First-principles data

Task: estimate the r2SCAN result for the (100) surface of MnFe2Ni3 [C2/m] (3.7 Å film).
Answer: nearest-neighbor distance averaged over all atoms 2.331 Å, film thickness measured between the outermost atomic centers 2.458 Å and closest atom–atom distance 2.280 Å